Compound & System & Method & Remark & Reaction energy for incorporation (negative = exothermic) [eV] \\
\hline
adsorbate-free Si(001)-(2×1) strained biaxially by +1.5% in the surface plane & reaction P (adatom) + Si (top layer) → P (top layer) + Si (adatom) (incorporation of an adatom), 2.44 nm² cell & rev-vdW-DF2//r2SCAN+rVV10 & not checked against measurements & -0.31 \\
clean Si(001)-2×1 whose outermost atomic layer is Ge & reaction Sn (adatom) + Ge (top layer) → Sn (top layer) + Ge (adatom) (incorporation of an adatom), 2.36 nm² cell & RPBE//r2SCAN+rVV10 & not checked against measurements & 0.21 \\